Computed values

crystal & symmetry & method & remark & surface energy [J/m²] \\
\hline
(310) AgBi$_{5}$S$_{8}$ surface & F$\bar{4}$3m & r2SCAN meta-GGA & perhaps lowered by a distortion & 0.31 \\